Calculated properties

Compound	Space group	System	Method	Ionization energy [eV]
Sr2GeSe4	P21/m	(10-1) surface	r2SCAN+rVV10	4.39